compound & symmetry & functional & 2p-projected electron count per N site in the occupied bands & DOS-weighted average of E − E$_{VBM}$ over occupied N 2p states [eV] & 1s-projected electron count per H site in the occupied bands & DOS-weighted average of E − E$_{VBM}$ over occupied H 1s states [eV] \\
\hline
monoclinic C$_{10}$H$_{10}$CoN$_{12}$O$_2$ & No. 14 & r2SCAN+rVV10 & 3.3 & -4.78 & 0.5 & -7.02 \\